Compound & Space group & Case & Functional & Remark & Result \\
\hline
amorphous In-Ga mixed oxide with a molar In-to-Ga ratio of 1:2 & - & O atom (neighbours Ga at 1.85 Å (which has 4 O), Ga at 1.87 Å (4 O), In at 2.28 Å (6 O); 2.34 Å from the defect) at an O vacancy holding one H (charge +1; as H on metal; the missing O was bonded to 1 In and 2 Ga; nearest metals Ga at 1.9 Å, In at 2.3 Å, Ga at 2.5 Å, Ga at 2.8 Å and Ga at 3.5 Å) & r2SCAN ΔSCF & not checked against measurements; a learned potential made the glass; without the cell's charged background, about 0.2 eV higher per unit of positive charge & core-electron binding energy shift ΔCEBE of O 1s from the O mean in the defect-free film 0.05 eV \\
Ag diffusion along the Cu(111)/Ti(0001) coincidence interface & - & 4:3 interface supercell, azimuthal rotation 30°, misfit strain of -0.6% and -0.6% taken up by Ti & RPBE & the same calculation in r2SCAN missed its lab check; an idealized interface & Q = E_f + Em along [-101] (E_f = 0 if no defect must form) 1.26 eV; Q = E_f + Em along [1-21] (E_f = 0 if no defect must form) 1.26 eV \\
Ge(100)-2×1 saturated with one OH and one H per dimer (OH groups aligned on one side of the row) & - & band of the Ge-O stretch of OH bonded to Ge (4 modes per cell) at the reacting site before the step O-H* + HfCl4 → O-HfCl3* + HCl, slab model with a cell area of 1.3 nm² & r2SCAN+rVV10 & - & harmonic band position averaged over modes with intensities as weights 659 cm-1; vibrational wavenumber in the harmonic approximation with hydrogen exchanged for deuterium 645 cm-1 \\
C_i near SiO2 on polar-face 4H-SiC (model 3) & - & 5.4 Å from interface 2 into the 4H-SiC, C-face (000-1) 4H-SiC in contact with SiO2, 1×C + 2×Si bonds for Q = +2, 4×Si bonds for Q = -2 & HSE06 & one site in one model & net spin polarization N↑ − N↓ in charge state 0 2 μ_B; minimum bond length at the C atom (C–C bond), charge state 0 1.359 Å; IAO partial charge on C (charge state 0) -0.62 e; maximum Hirshfeld spin moment on a single atom (C), charge state 0 0.54 μ_B \\
thermal ALD of RuAl on Al/Ru-terminated RuAl(110) from [RuCl2(CO)3]2, then AlH3(N(CH3)3) & - & doses: 10 Pa for 2 s then 100 Pa for 10 s, with 5 s purges & a mean-field microkinetic model on r2SCAN+rVV10//rev-vdW-DF2 (worse than guessing on published processes) & this model missed its lab check; growth from the precursor alone may be false; the model has no sink for the precursor's carbon, so any that stays limits growth; some by-products' volatility is assumed; the slab's lower magnetic state isn't used; growth, off the film's composition, with solid C favoured; the co-reactant alone keeps depositing its own metal & net Al GPC at 100 °C 0.48 atoms/nm²; net Ru GPC at 100 °C 0.30 atoms/nm² \\
TaSi2 & P6222 & Be migration by the interstitial mechanism & RPBE on r2SCAN geometries & not checked against measurements & Em along [100] 1.64 eV; migration barrier in all three dimensions 2.08 eV; solution energy at the highest saddle point, relative to bulk Be 3.36 eV \\
[Ru(NH3)3(H2O)4]4+ (solvent: water) & - & capped trigonal prismatic, singlet & B3LYP-D4/C-PCM with 12 explicit outer waters & - & average Ru–N distance for coordinated ammonia 2.099 Å; average Ru–OH₂ bond length 2.097 Å; number of solute–H···OH₂ hydrogen bonds to the outer waters 14; number of hydrogen bonds accepted from outer-sphere water molecules 0.00 \\
dissociation of adsorbed HF into F* and H* on Rh(111) at a F precoverage of 11.9 nm⁻² & - & periodic surface cell of 1.01 square nanometres & RPBE//rev-vdW-DF2 & the barrier may be too high, as the path starts above the reactants' lowest state; a lower path, on which other bonds change too, may exist; only an estimate, as no saddle converged & reverse barrier height, Eb,rev, from products at infinite separation on the surface 0.16 eV; TS energy vs. gas-phase reactant 2.80 eV \\
amorphous In-Zn oxide (In:Zn = 1:2) & - & In atom (bonded to 5 O; 2.93 Å from the defect) at interstitial H (charge +1; as a hydroxyl; nearest metals Zn at 2.4 Å, Zn at 2.5 Å, Zn at 2.5 Å, In at 2.6 Å and Zn at 2.6 Å) & HSE06 on r2SCAN geometries & such values missed their lab check, which had only other elements; a learned potential made the glass & ¹¹⁵In C_Q 259 MHz \\
bare (110)-oriented tungsten surface & - & C atom (bonded to H and 2 C, and to W of the surface) of intact adsorbed HfCp(NMe2)3, surface coverage 0.88 nm⁻² & PBEsol ΔSCF on r2SCAN+rVV10 geometries & its lab check passed, but had no case like this; partly dissociated, with a bond stretched by over 18% & EB(C 1s) (EF = 0, calibrated to one experimental line) 284.28 eV \\
m-ZrO2 & - & Tc at the Zr position, N↑ − N↓ equivalent to 2 μB at q = -3 and 1 μB at q = -4, higher-lying local minimum at q = -4 & DD-r2SCAN & one charge is never the lowest (negative U); the spin is unsure; such values missed their lab check & vertical defect-to-conduction-band transition energy, initial charge -4 1.60 eV \\
gas-phase ion-pair formation e⁻ + TiF2(NMe2)2 → TiF2(NMe2)⁻ + NMe2⁺ (rearranged) + e⁻ & - & - & ωB97M-V//ωB97X-D3(BJ) & not checked against measurements; a ground state's spin is unsure & thermochemical threshold at 0 K 8.26 eV \\
product complex of the gas-phase ligand exchange Ir(acac)(cod) + AlCl3 → Ir(cod)Cl + Al(acac)Cl2 & - & singlet; acac: acetylacetonate, cod: 1,5-cyclooctadiene & ωB97X-D3(BJ) & - & r(Ir–O) of the scissile bond 3.42 Å; Ir-O MBO (bond broken on reaction) 0.00; r(Al–Cl) of the scissile bond 2.38 Å; Al-Cl MBO (bond broken on reaction) 0.59; Ir–Cl separation for the bond created by the reaction 2.36 Å; Mayer bond order for the iridium–chlorine bond established in the course of the reaction 0.54 \\
sapphire (Al2O3) & - & Co at the Al position, spin-polarized, total moment 3 μB at charge state -1 and 2 μB at charge state -2 & r²SCAN & such values missed their lab check & Franck–Condon energy EFC in final charge state -1, from the ground-state geometry of initial charge state -2 1.10 eV; Huang–Rhys factor in charge state -1, starting from the geometry of charge state -2 13; effective phonon energy ħΩ in charge state -1, along the -1/-2 configuration coordinate 72 meV; Franck–Condon energy EFC in final charge state -2, from the ground-state geometry of initial charge state -1 1.05 eV; Huang–Rhys factor in charge state -2, starting from the geometry of charge state -1 13; effective phonon energy ħΩ in charge state -2, along the -1/-2 configuration coordinate 69 meV \\
Ga7AlAs8 & F-43m & Sc on Al's site, an ordered alloy & r²SCAN & - & Q_Bader(Sc), q = 0 1.67 e \\
amorphous In-Ga-Zn oxide (In:Ga:Zn = 3:1:2) & - & O atom (bonded to 1 In and 2 Ga; 3.17 Å from the defect) at an O vacancy holding two H (charge +2; as one H on metal and a hydroxyl; the missing O was bonded to 1 In and 2 Zn; nearest metals Zn at 1.9 Å, Zn at 2.0 Å, In at 2.1 Å, In at 3.3 Å and Ga at 3.4 Å) & r²SCAN & such values missed their lab check; a learned potential made the glass & C_Q(¹⁷O) 5.19 MHz; electric-field-gradient (EFG) asymmetry η 0.26 \\
Si36F8O68 model of FSG (SiOF) containing 7 atom % F & - & reaction Si-F + H2S → Si-SH + HF of one molecule with one Si-F bond, for a single site chosen for its low-energy transition state, bond length 1.58 Å, the Si under attack bound to 1 F and 3 O and the departing F to 1 Si & PBE0-D3(BJ) on r2SCAN+rVV10 geometries & the glass is a bond-switching model & computed Γ-point band gap of the cell before the molecule is introduced 8.46 eV; computed HOMO–LUMO gap of the reactant-complex cell at Γ 6.09 eV; computed supercell bandgap at the Γ point in the transition state 7.92 eV; computed Eg (supercell, Γ, product state) 6.59 eV \\
Ru solute at the Σ5(001) twist GB in bcc Mo & - & sitting substitutionally on Mo positions, solute excess counted as 2.01 solute atoms per nm² & r2SCAN + Landauer transport & this method missed its lab check on pure metals' clean boundaries; may not be converged & added area-specific resistance vs. the undoped boundary 0.080 fΩ m²; specific resistance 1.20 fΩ m²; mean electron reflection probability 59.7 %; Landauer conductance per unit area 0.4981 ×10¹⁵ S/m² \\
H-Si(110) surface with each top Si atom singly terminated & - & etch step (*Si)(*SiH)2Si(NH2) + HCl(g) → (*Si)(*SiH)SiCl(NH2) + *SiH2 (HCl breaking the Si-Si chain bond), lateral cell size: 1.25 nm² & HSE06-D3(BJ)//r2SCAN+rVV10 with a ωB97M-V cluster correction & not checked against measurements & energy of adsorption before reaction (negative = favourable) -0.32 eV; ΔE (separated reactants → product) 0.82 eV \\
La–K co-substituted BaTiO3 perovskite, 1 La + 1 K on Ba sites in a 8-f.u. cell & - & lowest in energy of the arrangements tried, relaxed to σij = 0, Cm space group & r2SCAN+rVV10 & not checked against measurements & average bond length dav of Ba 2.816 Å; min. Ba bond length 2.749 Å; CN_eff(Ba) 11.9; maximum Ba displacement from the ideal position 0.10 Å; average bond length dav of K 2.850 Å; min. K bond length 2.776 Å \\
anatase TiO2 & - & Cr at the Ti position, charge 0, spin 1, about C2v symmetry, nucleus: O with 2 Ti at 1.90 to 1.96 Å and 1 Cr at 1.95 Å, 1.95 Å from the atom with the most spin, mean of 2 alike & HSE06 & - & site-projected net spin of p character (PAW sphere) 0.009 electrons \\
free-standing (010) slab of antipolar orthorhombic (Pbca) HfO2 with 6 cation layers & - & orientation given in the axes of a 10.0 × 5.2 × 5.0 Å cell, both faces clean & PBEsol on r2SCAN+rVV10 geometries & not checked against measurements; it may have no barrier to the lower form; only metastable & surface energy σ (mean of both faces) 1.81 J m⁻²; energy difference E − Em (m: bulk monoclinic P21/c phase) 516.4 meV per cation; absolute vacuum-level difference between the two surfaces 0.00 eV \\
luzonite Ga0.75Al0.25As & P-43m, #215 & Au interstitial, chemically ordered alloy & HSE06 & a lower state may be missing; this method missed its lab check & maximum stable charge state 1 e; lower limit of the stable charge states -1 e \\
AlSb & F-43m & interstitial Na at the intrinsic stacking fault on (111), charge +1 & PBEsol on rescaled r2SCAN geometries (VASP) & not checked against measurements; uncertain by about 0.005 eV from the potential step across the fault & minimum segregation energy over sites in the planar fault, for the side of the polar fault on which the defect has the lower energy, negative if bound to the fault -0.298 eV \\